First-principles data

1. MgZnO2 (Pmc21) with Nb on 12.5% of the Mg sites (2.6×10²¹ cm⁻³), ordered alloy, periodic array of neutral dopants, at the undoped r2SCAN lattice, no spin-orbit coupling: TASK on r2SCAN geometries (remark: the same calculation in HSE06 missed its lab check) rigid-band blue shift of the absorption edge of the undoped host at the same electron density 1.508 eV, optical mass for the same number of electrons added to the frozen bands of the undoped host 0.599 m₀, unscreened intraband plasma energy ħω_p of the dopant-free host with the Fermi level rigidly shifted to the same electron density 2.47 eV
2. substitutionally F-doped MgZnO<sub>2</sub> (Pmc21, 6.25% of O sites, 2.6×10²¹ cm⁻³), ordered alloy, periodic array of neutral dopants, site beside 2 Mg and 2 Zn, at the undoped r2SCAN lattice, site symmetry m, no spin-orbit coupling: LAK on r2SCAN geometries (remark: the same calculation in HSE06 missed its lab check; another form is close in energy, and other methods may prefer it) rigid-band blue shift of the absorption edge of the undoped host at the same electron density 1.577 eV, optical mass for the same number of electrons added to the frozen bands of the undoped host 0.596 m₀, unscreened intraband plasma energy ħω_p of the dopant-free host with the Fermi level rigidly shifted to the same electron density 2.47 eV
3. substitutionally I-doped w-CdSe (P6₃mc), I_Se at 2.78% site fraction of the Se sublattice, 4.9×10²⁰ cm⁻³, periodically repeated neutral impurity, at the pure host's r2SCAN+rVV10 lattice constants, SOC not included: r²SCAN (remark: the same calculation in HSE06 missed its lab check) rigid-band blue shift of the absorption edge of the undoped host at the same electron density 1.240 eV, optical mass for the same number of electrons added to the frozen bands of the undoped host 0.333 m₀, unscreened intraband plasma energy ħω_p of the dopant-free host with the Fermi level rigidly shifted to the same electron density 1.42 eV
4. InN (P63mc) with Te on 6.25% of the N sites (2.0×10²¹ cm⁻³), periodic array of neutral dopants, at the undoped r2SCAN lattice, no spin-orbit coupling: r²SCAN (remark: the same calculation in HSE06 missed its lab check) rigid-band blue shift of the absorption edge of the undoped host at the same electron density 2.332 eV, optical mass for the same number of electrons added to the frozen bands of the undoped host 0.576 m₀, unscreened intraband plasma energy ħω_p of the dopant-free host with the Fermi level rigidly shifted to the same electron density 2.19 eV
5. ZnSe:Br (F-43m, N_Br = 6.9×10²⁰ cm⁻³, 3.12% of Se sites), neutral dopants in a periodic supercell, undoped r2SCAN lattice parameters, without SOC: r²SCAN (remark: the same calculation in HSE06 missed its lab check) rigid-band blue shift of the absorption edge of the undoped host at the same electron density 1.286 eV, optical mass for the same number of electrons added to the frozen bands of the undoped host 0.390 m₀, unscreened intraband plasma energy ħω_p of the dopant-free host with the Fermi level rigidly shifted to the same electron density 1.56 eV
6. ZnSe:Na (F-43m, N_Na = 6.9×10²⁰ cm⁻³, 3.12% of Zn sites), neutral dopants in a periodic supercell, undoped r2SCAN lattice parameters, without SOC: HSE06 on r2SCAN geometries (remark: this method missed its lab check) Moss–Burstein shift from rigid-band doping of the pure host to the same hole concentration 0.279 eV, optical mass m<sub>opt</sub> of the pristine host in the rigid-band approximation (RBA) at equivalent hole doping 0.672 m₀, bare plasma frequency ω<sub>p</sub> of the pristine host under rigid-band p-type doping to the same carrier density 1.19 eV
7. crystalline GaAlAs<sub>2</sub> (P-4m2) with 3.4×10²⁰ cm⁻³ of Si impurities at 1.56% As-site occupancy, atomically ordered alloy, neutral dopants on a regular lattice, r2SCAN cell of the dopant-free crystal, SOC off: LAK on r2SCAN geometries (remark: the same calculation in HSE06 missed its lab check) Moss–Burstein shift from rigid-band doping of the pure host to the same hole concentration 0.153 eV, optical mass m<sub>opt</sub> of the pristine host in the rigid-band approximation (RBA) at equivalent hole doping 0.483 m₀, bare plasma frequency ω<sub>p</sub> of the pristine host under rigid-band p-type doping to the same carrier density 0.988 eV
8. Al-doped wurtzite CdSe (P6₃mc) with 6.25% of the Cd sites replaced by Al (1.1×10²¹ cm⁻³), periodically repeated neutral impurity, at the pure host's r2SCAN+rVV10 lattice constants, SOC not included: LAK on r2SCAN geometries (remark: the same calculation in HSE06 missed its lab check) rigid-band blue shift of the absorption edge of the undoped host at the same electron density 1.501 eV, optical mass for the same number of electrons added to the frozen bands of the undoped host 0.471 m₀, unscreened intraband plasma energy ħω_p of the dopant-free host with the Fermi level rigidly shifted to the same electron density 1.79 eV
9. substitutionally Ga-doped MgZnO<sub>2</sub> (Pmc21, 6.25% of Zn sites, 1.3×10²¹ cm⁻³), atomically ordered alloy, neutral dopants on a regular lattice, r2SCAN cell of the dopant-free crystal, SOC off: TASK on r2SCAN geometries (remark: the same calculation in HSE06 missed its lab check) rigid-band blue shift of the absorption edge of the undoped host at the same electron density 1.032 eV, optical mass for the same number of electrons added to the frozen bands of the undoped host 0.515 m₀, unscreened intraband plasma energy ħω_p of the dopant-free host with the Fermi level rigidly shifted to the same electron density 1.88 eV
10. ZnSe (F-43m) at 6.25% I occupancy of the Se site (1.4×10²¹ I atoms per cm³), neutral dopants in a periodic supercell, undoped r2SCAN lattice parameters, without SOC: HSE06 on r2SCAN geometries (remark: this method missed its lab check; the sampled k-points may miss some valleys) optical band gap widening (undoped host, same electron concentration, jellium background) 1.495 eV, optical effective mass for the same electron doping modelled by a uniform neutralising background instead of dopants 0.388 m₀, unscreened plasma frequency of the undoped host with the same number of electrons in a jellium background 2.21 eV
11. GaSb (F-43m) at 6.25% C occupancy of the Sb site (1.1×10²¹ C atoms per cm³), periodically repeated neutral impurity, at the pure host's r2SCAN+rVV10 lattice constants, SOC not included: HSE06 on r2SCAN geometries (remark: this method missed its lab check) Moss–Burstein shift from rigid-band doping of the pure host to the same hole concentration 0.694 eV, optical mass m<sub>opt</sub> of the pristine host in the rigid-band approximation (RBA) at equivalent hole doping 0.349 m₀, bare plasma frequency ω<sub>p</sub> of the pristine host under rigid-band p-type doping to the same carrier density 2.08 eV
12. bromine-doped c-ZnS (F-43m) (Br on 6.25% of S sites, 1.6×10²¹ Br atoms per cm³), neutral dopants in a periodic supercell, undoped r2SCAN lattice parameters, without SOC: HSE06 on r2SCAN geometries (remark: this method missed its lab check) rigid-band blue shift of the absorption edge of the undoped host at the same electron density 1.367 eV, optical mass for the same number of electrons added to the frozen bands of the undoped host 0.489 m₀, unscreened intraband plasma energy ħω_p of the dopant-free host with the Fermi level rigidly shifted to the same electron density 2.12 eV
13. GaSb:C (F-43m, N_C = 2.7×10²⁰ cm⁻³, 1.56% of Sb sites), periodically repeated neutral impurity, at the pure host's r2SCAN+rVV10 lattice constants, SOC not included: r²SCAN (remark: the same calculation in HSE06 missed its lab check) blue shift of the absorption edge 0.194 eV, hole optical effective mass 0.311 m₀, bare plasma energy 1.10 eV
14. GaSb:Hg (F-43m, N_Hg = 5.5×10²⁰ cm⁻³, 3.12% of Ga sites), periodically repeated neutral impurity, at the pure host's r2SCAN+rVV10 lattice constants, SOC not included: TASK on r2SCAN geometries (remark: the same calculation in HSE06 missed its lab check) Moss–Burstein shift from rigid-band doping of the pure host to the same hole concentration 0.504 eV, optical mass m<sub>opt</sub> of the pristine host in the rigid-band approximation (RBA) at equivalent hole doping 0.306 m₀, bare plasma frequency ω<sub>p</sub> of the pristine host under rigid-band p-type doping to the same carrier density 1.57 eV
15. β-Ga<sub>2</sub>O<sub>3</sub> (space group C2/m) doped with 1.6×10²¹ cm⁻³ Ta (4.17% substitution on the Ga sublattice), periodic supercell, dopant charge state q = 0, site next to 6 O, undoped r2SCAN cell parameters, site point group m, SOC not included: TASK on r2SCAN geometries (remark: the same calculation in HSE06 missed its lab check; dopant states pin the Fermi level, so the carrier count is an estimate) rigid-band blue shift of the absorption edge of the undoped host at the same electron density 1.101 eV, optical mass for the same number of electrons added to the frozen bands of the undoped host 0.459 m₀, unscreened intraband plasma energy ħω_p of the dopant-free host with the Fermi level rigidly shifted to the same electron density 1.88 eV
16. GaSb:Cd (F-43m, N_Cd = 5.5×10²⁰ cm⁻³, 3.12% of Ga sites), periodically repeated neutral impurity, at the pure host's r2SCAN+rVV10 lattice constants, SOC not included: r²SCAN (remark: the same calculation in HSE06 missed its lab check) Moss–Burstein shift from rigid-band doping of the pure host to the same hole concentration 0.487 eV, optical mass m<sub>opt</sub> of the pristine host in the rigid-band approximation (RBA) at equivalent hole doping 0.320 m₀, bare plasma frequency ω<sub>p</sub> of the pristine host under rigid-band p-type doping to the same carrier density 1.54 eV